DFT results

Sc4Fe3RuIn4 [Imm2, #44]; PBEsol (remark: doubtful: the run may have ended in a false, metastable or unconverged electronic or spin state); total magnetic moment per atom 0.25 Bohr magnetons per atom
SmIr2Sn2 [I4/mmm]; PBEsol; total magnetic moment per atom 1.18 Bohr magnetons per atom
Fe5Al4Si [P4/mmm, #123]; optB86b-vdW; total magnetic moment per atom 0.24 Bohr magnetons per atom
rhombohedral nickel(III) fluoride [R-3c, #167]; TM; total magnetic moment per atom 0.25 Bohr magnetons per atom
VZrS3Te [P3m1, #156]; rVV10; total magnetic moment per atom 0.19 Bohr magnetons per atom
CuMnAs [P4/nmm], -3% biaxial strain in the (001) plane, other dimensions held; BLYP (remark: not the ground state); total magnetic moment per atom 0.71 Bohr magnetons per atom
Mn2GaB6 [R-3m, #166], at the lattice parameters of Al2GaB6; r²SCAN+rVV10; total magnetic moment per atom 0.78 Bohr magnetons per atom
Co2AlSi [P4/mmm, #123]; r²SCAN+rVV10; total magnetic moment per atom 0.31 Bohr magnetons per atom
Bi2CrInO6 [R3, #146]; AM05; total magnetic moment per atom 0.30 Bohr magnetons per atom
Ni2RhAl [P4/mmm, #123], at the lattice parameters of Pt2RhAl; r2SCAN; total magnetic moment per atom 0.39 Bohr magnetons per atom
TiAgF6 [P-1], +1.5% biaxial strain in the (001) plane; HISS; total magnetic moment per atom 0.12 Bohr magnetons per atom
MnAuNi [I4mm, #107]; PBEsol (remark: not the ground state); total magnetic moment per atom 1.30 Bohr magnetons per atom
Mn2Ge [P63/mmc, #194], under biaxial strain of +1% in the (0001) plane, other dimensions fixed; LDA; total magnetic moment per atom 1.75 Bohr magnetons per atom
NiPtF6 [R-3], -1.5% biaxial strain in the (10-10) plane; PBEsol+SOC; total magnetic moment per atom 0.25 Bohr magnetons per atom [observed: unstrained NiPtF6 (LiSbF6 type, R-3): saturation moment per atom = 0.136 μB (4.2 K, magnetization vs 1/H)]
Sr2CuRuFe2Si4 [C222, #21]; r²SCAN+rVV10; total magnetic moment per atom 0.47 Bohr magnetons per atom
MnIn [P6/mmm, #191]; LDA (VWN); total magnetic moment per atom 1.49 Bohr magnetons per atom
NbCo4Ag [F-43m, #216]; r2SCAN; total magnetic moment per atom 0.97 Bohr magnetons per atom
V3GeS8 [Immm, #71]; r²SCAN+SOC; total magnetic moment per atom 0.25 Bohr magnetons per atom
Mg2NiO3 [Immm, #71], uniaxial strain ε = -1.5% along [100]; OFR2; total magnetic moment per atom 0.00 Bohr magnetons per atom
Y2ZnFe3 [R-3m, #166]; r2SCAN; total magnetic moment per atom 0.92 Bohr magnetons per atom
VAl2F4 [I4/mmm, #139], at the lattice parameters of VTl2F4; r2SCAN; total magnetic moment per atom 0.32 Bohr magnetons per atom
CoRhO4 [P2/m]; HISS; total magnetic moment per atom 0.33 Bohr magnetons per atom
MnRhPtGa [F-43m, #216], at the lattice parameters of MnRhPtAl; r2SCAN; total magnetic moment per atom 1.24 Bohr magnetons per atom
Ir2CoAl3 [P4/mmm]; HISS; total magnetic moment per atom 0.15 Bohr magnetons per atom